* ZrCuGa in F-43m, (110) surface plane, slab thickness = 8.4 Å: GGA-PBEsol calculated band gap Eg 0.00 eV
* Ag2HgGeSe3Te in Cm, (010) surface plane, slab thickness = 12.6 Å: HSE06 calculated band gap Eg 1.39 eV
* Ti2Pt3 in Cmcm, (001) surface plane, slab thickness = 4.6 Å: r²SCAN calculated band gap Eg 0.00 eV
* SnS2 in I41/amd, Pb substituting for Sn, 1 in 8: GGA-PBEsol ΔE_sub 1.34 eV
* Ga6PAs5 in Pmm2, iron at the gallium position (site 1 of 4), substituted fraction x = 1/24: GGA-PBEsol (remark: doubtful: the moment doesn't fit the electron count, so bands are partly filled on this k-mesh) M_tot per cell 4.327 μ_B, largest on-site spin moment 3.021 μ_B
* LaAl2Si2 in P-3m1, neutral silicon vacancy defect, simulation box of 45 atoms: HSE06 density of states within about 0.4 eV of the Fermi energy 0.327 states/eV per atom
* BaMnCO3F2 in P63/m, chlorine at the oxygen position, substituted fraction x = 1/18: r²SCAN M_tot per cell 29 μ_B, largest on-site spin moment 4.324 μ_B
* LaPdNiSb2 in P4/nmm, (100) surface plane, slab thickness = 6.8 Å: r²SCAN (remark: doubtful) density of states within about 0.2 eV of the Fermi energy 0.507 states/eV per atom
* YPd2Sn2 in P4/nmm, (100) surface plane, slab thickness = 6.6 Å: SG4 density of states within about 0.2 eV of the Fermi energy 0.684 states/eV per atom
* ScMnSi in P4/nmm, (100) surface plane, slab thickness = 5.6 Å: GGA-PBEsol avg. NN distance rNN 2.473 angstrom, height difference between the highest and lowest nuclei in the film 3.618 angstrom, minimum atomic pair distance r_min 2.351 angstrom
* Ni5Cu in P4/mmm: GGA-PBEsol total magnetic moment per atom 0.47 μB per atom
* La2PdPtSi2 in Pc: BEEF-vdW (remark: doubtful: it includes the strain energy of another functional's geometry) alloy formation enthalpy from the I41md parent compounds LaPdSi and LaPtSi -2.393 meV/atom